compound  space group  functional  volume [Å3/atom]
Zr2Al3Si2  C2/m, no. 12  DFT (r2SCAN)  17
Mg3Ag3Au2  Pmmm, no. 47  DFT (r2SCAN)  18
CaAg2GeSe4  I222, no. 23  r2SCAN+rVV10  24
SrY3Mg4  P4/mmm  DFT (r2SCAN)  30
Cs2PtI4  I4/mmm, no. 139  r2SCAN+rVV10  49
MoCr2C  Cmcm  DFT (r2SCAN)  10
Nb6RuZn  Pm-3, no. 200  DFT (r2SCAN)  17
Y3Rh9Sn3As2  P-62m, no. 189  DFT (r2SCAN)  17
SrCuZn(PO4)2  P-1  DFT (r2SCAN)  12
Ag5Pd2F12  P-1, no. 2  DFT (r2SCAN)  15
D023 HfAl3  I4/mmm  DFT (r2SCAN)  17
Au2PdIn  P4/mmm, no. 123  DFT (r2SCAN)  17
Ag2NpI8  C2/m, no. 12  r2SCAN+rVV10  42
SrCu2Zn3  Cmcm, no. 63  DFT (r2SCAN)  18
K5BaH7  Cmcm, no. 63  DFT (r2SCAN)  22
ordered Cs0.5K0.5As  Amm2, no. 38  r2SCAN+rVV10  35
ordered W0.75Mo2.25Ge  Pm, no. 6  DFT (r2SCAN)  15
GaTaO4  Pna2_1, no. 33  DFT (r2SCAN)  11
Sc2Zn3In3  Pmmm, no. 47  DFT (r2SCAN)  19
Ac2NBr3  Ibam, no. 72  r2SCAN+rVV10  30
InHf5S8  C2/m, no. 12  DFT (r2SCAN)  21
Sc3Al2  P42/mnm  DFT (r2SCAN)  21
Ni3CoSe8  C2/m, no. 12  r2SCAN+rVV10  18
Ca4In5Ga2  P2/m, no. 10  DFT (r2SCAN)  26